Ta₂NiPtSi₂ [P4̄m2] by HSE06 hybrid DFT (remark: doubtful: it includes the strain energy of another functional's geometry) -> alloy formation enthalpy from the F4̄3m parent compounds TaPtSi and TaNiSi -20.62 meV/atom
Ta₄NiPt₃Si₄ [P4̄3m] by PET-OMat-S (machine-learned potential) (remark: doubtful: the cell and its end members may not have kept one structure) -> alloy formation enthalpy from the F4̄3m parent compounds TaPtSi and TaNiSi -2.098 meV/atom